Calculated properties

1. trigonal ordered Mo0.5W0.5Se2 in P-3m1, #164: PBE+D3(BJ) conduction-band effective mass 0.53 m_0
2. monoclinic La2ScLuO6 in Pm, #6, lattice parameters set to La2YLuO6 values: DFT-PBE avg. NN distance r_NN 2.212 angstrom, average distance from the Sc site to its 7 nearest neighbors 2.361 angstrom